First-principles data

Formula	Space group	System	Theory	Remark	Result
AlRu	Pm-3m	Ru_i center	PBEsol + transition-state theory with r2SCAN vibrations	the same calculation in r2SCAN missed its lab check on diffusion in compounds; the barrier is too low for transition-state theory; uses lower magnetic states in which it wasn't relaxed	log10 of the defect's own diffusion coefficient in cm²/s at 300 °C -3.7
the Pt adatom on Si-terminated I4/mmm Pt2Si(110)	-	ideal cut, lowest-energy termination	r2SCAN + transition-state theory with r2SCAN vibrations	this method missed its lab check on pure metals' adatoms; the barrier is too low for transition-state theory	log10 of the defect's own diffusion coefficient in cm²/s at 300 °C (along [-110]) -4.1; log10 of the surface mass-transport diffusivity δD in cm³/s at 100 °C (along [-110], stoichiometric crystal) -20.9; log10 of the surface mass-transport diffusivity δD in cm³/s at 300 °C (along [-110], stoichiometric crystal) -17.4; log10 of the surface mass-transport diffusivity δD in cm³/s at 400 °C (along [-110], stoichiometric crystal) -16.4
Ni2Si	Pnma	Va_Si center	PBEsol + transition-state theory with r2SCAN vibrations	the same calculation in r2SCAN missed its lab check on diffusion in compounds; a lower path may exist	log10 of the defect's own diffusion coefficient in cm²/s at 300 °C (along a) -20.3
surface V_Rh on RhAl(110) (CsCl prototype, Al/Rh termination)	-	bulk-terminated surface	RPBE + transition-state theory with r2SCAN vibrations	the same calculation in r2SCAN missed its lab check on pure metals' adatoms	log10 of the defect's own diffusion coefficient in cm²/s at 300 °C (across [001]) -23.1; log10 of the surface mass-transport diffusivity δD in cm³/s at 100 °C (across [001], stoichiometric crystal) -55.6; log10 of the surface mass-transport diffusivity δD in cm³/s at 300 °C (across [001], stoichiometric crystal) -39.5; log10 of the surface mass-transport diffusivity δD in cm³/s at 400 °C (across [001], stoichiometric crystal) -35.1
AlIr	Pm-3m	Ir_i center	r2SCAN + transition-state theory with r2SCAN vibrations	this method missed its lab check on diffusion in compounds	log10 of the defect's own diffusion coefficient in cm²/s at 300 °C -7.2
Al3Y	P63/mmc	Al_i center	r2SCAN + transition-state theory with r2SCAN vibrations	this method missed its lab check on diffusion in compounds	log10 of the defect's own diffusion coefficient in cm²/s at 300 °C (along c) -5.6
Cu vacancy on Al-terminated C2/m CuAl(11-1)	-	top atoms rearranged to the lowest-energy geometry found in the as-cut cell, unit cell with β = 125°	RPBE + transition-state theory with r2SCAN vibrations	the same calculation in r2SCAN missed its lab check on pure metals' adatoms; its lowest form is Al vacancy plus Al on Cu's site; a lower path may exist; this form of the face wouldn't be stable in equilibrium	log10 of the defect's own diffusion coefficient in cm²/s at 300 °C (along [1-10]) -12.1
surface V_Si on RhSi(010) (MnP prototype, Rh/Si termination)	-	bulk-terminated surface	RPBE + transition-state theory with r2SCAN vibrations	the same calculation in r2SCAN missed its lab check on pure metals' adatoms; a lower path may exist	log10 of the defect's own diffusion coefficient in cm²/s at 300 °C (along [100]) -12.2; log10 of the surface mass-transport diffusivity δD in cm³/s at 100 °C (along [100], stoichiometric crystal) -34.6; log10 of the surface mass-transport diffusivity δD in cm³/s at 300 °C (along [100], stoichiometric crystal) -25.6; log10 of the surface mass-transport diffusivity δD in cm³/s at 400 °C (along [100], stoichiometric crystal) -23.1
Al2Y	Fd-3m	aluminum–yttrium divacancy	PBEsol + transition-state theory with r2SCAN vibrations	the same calculation in r2SCAN missed its lab check on diffusion in compounds	log10 of the defect's own diffusion coefficient in cm²/s at 300 °C -9.5
single Al adatom on the fcc Al (100) surface	-	bulk-terminated surface	PBEsol + transition-state theory with r2SCAN vibrations	the same calculation in r2SCAN missed its lab check	log10 of the defect's own diffusion coefficient in cm²/s at 300 °C -5.5; log10 of the surface mass-transport diffusivity δD in cm³/s at 100 °C -21.2; log10 of the surface mass-transport diffusivity δD in cm³/s at 300 °C -17.5; log10 of the surface mass-transport diffusivity δD in cm³/s at 400 °C -16.4
Al8Mo3	C2/m	Al_Mo-V_Mo pair, unit cell angle β = 101°	PBEsol + transition-state theory with r2SCAN vibrations	the same calculation in r2SCAN missed its lab check on diffusion in compounds; a lower path may exist	log10 of the defect's own diffusion coefficient in cm²/s at 300 °C (along b) -35.1
Ca atom adsorbed on the mixed Ca–Si termination of CrB-type CaSi(001)	-	bulk-terminated surface	r2SCAN + transition-state theory with r2SCAN vibrations	this method missed its lab check on pure metals' adatoms; uses lower magnetic states in which it wasn't relaxed; this ideal face wouldn't be stable in equilibrium	log10 of the defect's own diffusion coefficient in cm²/s at 300 °C (across [100]) -9.7; log10 of the surface mass-transport diffusivity δD in cm³/s at 100 °C (across [100], stoichiometric crystal) -29.1; log10 of the surface mass-transport diffusivity δD in cm³/s at 300 °C (across [100], stoichiometric crystal) -22.4; log10 of the surface mass-transport diffusivity δD in cm³/s at 400 °C (across [100], stoichiometric crystal) -20.6
adsorbed Nb atom on the Si termination of C40 NbSi2(10-10)	-	terminating atoms displaced, lowest energy found at the periodicity of the truncated bulk	r2SCAN + transition-state theory with r2SCAN vibrations	this method missed its lab check on pure metals' adatoms; its lowest form is Nb on Si's site plus Si adatom; a lower path may exist; uses lower magnetic states in which it wasn't relaxed	log10 of the defect's own diffusion coefficient in cm²/s at 300 °C (across [010]) -18.2; log10 of the surface mass-transport diffusivity δD in cm³/s at 100 °C (across [010], stoichiometric crystal) -55.6; log10 of the surface mass-transport diffusivity δD in cm³/s at 300 °C (across [010], stoichiometric crystal) -39.3; log10 of the surface mass-transport diffusivity δD in cm³/s at 400 °C (across [010], stoichiometric crystal) -34.7
Al atom adsorbed on the mixed Al–Ru termination of Os2Al3-type Ru2Al3(110)	-	bulk-terminated surface	r2SCAN + transition-state theory with r2SCAN vibrations	this method missed its lab check on pure metals' adatoms; a lower path may exist; this ideal face wouldn't be stable in equilibrium; uses lower magnetic states in which it wasn't relaxed	log10 of the defect's own diffusion coefficient in cm²/s at 300 °C (across [-110]) -22.4
the Al adatom on Al/Cu-terminated D513 Cu2Al3(11-20)	-	ideal cut	RPBE + transition-state theory with r2SCAN vibrations	the same calculation in r2SCAN missed its lab check on pure metals' adatoms; this ideal face wouldn't be stable in equilibrium	log10 of the defect's own diffusion coefficient in cm²/s at 300 °C (across [001]) -11.7
Si2Ti	Cmcm	titanium–silicon divacancy	r2SCAN + transition-state theory with r2SCAN vibrations	this method missed its lab check on diffusion in compounds; a lower path may exist	log10 of the defect's own diffusion coefficient in cm²/s at 300 °C (along c) -20.9
Hf_ad on Al/Hf-terminated HfAl(001) (CrB prototype)	-	bulk-terminated surface	RPBE + transition-state theory with r2SCAN vibrations	the same calculation in r2SCAN missed its lab check on pure metals' adatoms; its lowest form is Hf on Al's site plus Al adatom; a lower path may exist; uses lower magnetic states in which it wasn't relaxed; this ideal face wouldn't be stable in equilibrium	log10 of the defect's own diffusion coefficient in cm²/s at 300 °C (across [100]) -19.9
AlCu3	Pmmn	copper–aluminum divacancy, axes labelled so that a is shorter than b	PBEsol + transition-state theory with r2SCAN vibrations	the same calculation in r2SCAN missed its lab check on diffusion in compounds; its lowest form is 2 × Cu vacancy plus Cu on Al's site; a lower path may exist	log10 of the defect's own diffusion coefficient in cm²/s at 300 °C (along a) -11.6
isolated Al adatom on tetragonal D0_22 Al3Ta(101) with Al termination	-	ideal surface with the energetically preferred termination	RPBE + transition-state theory with r2SCAN vibrations	the same calculation in r2SCAN missed its lab check on pure metals' adatoms; this ideal face wouldn't be stable in equilibrium	log10 of the defect's own diffusion coefficient in cm²/s at 300 °C (across [010]) -10.8
the Zr adatom on Al-terminated L12 Al3Zr(110)	-	ideal cut, lowest-energy termination	PBEsol + transition-state theory with r2SCAN vibrations	the same calculation in r2SCAN missed its lab check on pure metals' adatoms	log10 of the defect's own diffusion coefficient in cm²/s at 300 °C (along [001]) -11.1; log10 of the surface mass-transport diffusivity δD in cm³/s at 100 °C (along [001], stoichiometric crystal) -39.4; log10 of the surface mass-transport diffusivity δD in cm³/s at 300 °C (along [001], stoichiometric crystal) -28.9; log10 of the surface mass-transport diffusivity δD in cm³/s at 400 °C (along [001], stoichiometric crystal) -26.0
the W adatom on bcc W(321)	-	ideal cut	RPBE + transition-state theory with r2SCAN vibrations	the same calculation in r2SCAN missed its lab check; a lower path may exist	log10 of the defect's own diffusion coefficient in cm²/s at 300 °C (across [-111]) -20.1; log10 of the surface mass-transport diffusivity δD in cm³/s at 100 °C (across [-111]) -47.5; log10 of the surface mass-transport diffusivity δD in cm³/s at 300 °C (across [-111]) -34.0; log10 of the surface mass-transport diffusivity δD in cm³/s at 400 °C (across [-111]) -30.2
Al3Os2	I4/mmm	Os_Al-V_Al pair	RPBE + transition-state theory with r2SCAN vibrations	the same calculation in r2SCAN missed its lab check on diffusion in compounds; its lowest form is Os vacancy plus 2 × Os on Al's site; a lower path may exist; uses lower magnetic states in which it wasn't relaxed	log10 of the defect's own diffusion coefficient in cm²/s at 300 °C (along c) -25.2
Al2Au	Fm-3m	Au_i center	PBEsol + transition-state theory with r2SCAN vibrations	the same calculation in r2SCAN missed its lab check on diffusion in compounds	log10 of the defect's own diffusion coefficient in cm²/s at 300 °C -13.4
Si adatom on the Si-terminated (10-11) surface of C40 TaSi2	-	terminating atoms displaced, lowest energy found at the periodicity of the truncated bulk	RPBE + transition-state theory with r2SCAN vibrations	the same calculation in r2SCAN missed its lab check on pure metals' adatoms	log10 of the defect's own diffusion coefficient in cm²/s at 300 °C (along [010]) -6.2; log10 of the surface mass-transport diffusivity δD in cm³/s at 100 °C (along [010], stoichiometric crystal) -19.7; log10 of the surface mass-transport diffusivity δD in cm³/s at 300 °C (along [010], stoichiometric crystal) -16.5; log10 of the surface mass-transport diffusivity δD in cm³/s at 400 °C (along [010], stoichiometric crystal) -15.5
the Al vacancy on Al-terminated D022 Al3Hf(112)	-	top atoms shifted to the lowest form found in the cut's own cell	RPBE + transition-state theory with r2SCAN vibrations	the same calculation in r2SCAN missed its lab check on pure metals' adatoms; its lowest form is Hf vacancy plus Hf on Al's site	log10 of the defect's own diffusion coefficient in cm²/s at 300 °C (across [11-1]) -9.8; log10 of the surface mass-transport diffusivity δD in cm³/s at 100 °C (across [11-1], stoichiometric crystal) -32.5; log10 of the surface mass-transport diffusivity δD in cm³/s at 300 °C (across [11-1], stoichiometric crystal) -24.6; log10 of the surface mass-transport diffusivity δD in cm³/s at 400 °C (across [11-1], stoichiometric crystal) -22.4
Al vacancy on the Al/Lu-terminated (111) surface of L1_2 Al3Lu	-	bulk-terminated surface	r2SCAN + transition-state theory with r2SCAN vibrations	this method missed its lab check on pure metals' adatoms; this ideal face wouldn't be stable in equilibrium	log10 of the defect's own diffusion coefficient in cm²/s at 300 °C -11.6; log10 of the surface mass-transport diffusivity δD in cm³/s at 100 °C (stoichiometric crystal) -34.9; log10 of the surface mass-transport diffusivity δD in cm³/s at 300 °C (stoichiometric crystal) -25.8; log10 of the surface mass-transport diffusivity δD in cm³/s at 400 °C (stoichiometric crystal) -23.2
Al monovacancy on the Al termination of D022-type Al3Nb(110)	-	ideal surface with the energetically preferred termination	PBEsol + transition-state theory with r2SCAN vibrations	the same calculation in r2SCAN missed its lab check on pure metals' adatoms	log10 of the defect's own diffusion coefficient in cm²/s at 300 °C (across [-110]) -11.7; log10 of the surface mass-transport diffusivity δD in cm³/s at 100 °C (across [-110], stoichiometric crystal) -42.4; log10 of the surface mass-transport diffusivity δD in cm³/s at 300 °C (across [-110], stoichiometric crystal) -30.7; log10 of the surface mass-transport diffusivity δD in cm³/s at 400 °C (across [-110], stoichiometric crystal) -27.5
Al3Zr4	P6/mmm	Al_i center	r2SCAN + transition-state theory with r2SCAN vibrations	this method missed its lab check on diffusion in compounds; a lower path may exist	log10 of the defect's own diffusion coefficient in cm²/s at 300 °C (in the basal plane) -4.9
Al3Li	Pm-3m	Va_Li center	RPBE + transition-state theory with r2SCAN vibrations	the same calculation in r2SCAN missed its lab check on diffusion in compounds; a lower path may exist	log10 of the defect's own diffusion coefficient in cm²/s at 300 °C -10.5
SiZr	Cmcm	Zr_i center	r2SCAN + transition-state theory with r2SCAN vibrations	this method missed its lab check on diffusion in compounds; its lowest form is Zr on Si's site plus Si interstitial; a lower path may exist	log10 of the defect's own diffusion coefficient in cm²/s at 300 °C (along b) -15.4
Al6Re	Cmcm	Va_Re center	PBEsol + transition-state theory with r2SCAN vibrations	the same calculation in r2SCAN missed its lab check on diffusion in compounds; a lower path may exist; may not be converged with the cell's size	log10 of the defect's own diffusion coefficient in cm²/s at 300 °C (along c) -36.9
Al3Pt2	P-3m1	Al_i center	PBEsol + transition-state theory with r2SCAN vibrations	the same calculation in r2SCAN missed its lab check on diffusion in compounds	log10 of the defect's own diffusion coefficient in cm²/s at 300 °C (in the basal plane) -10.9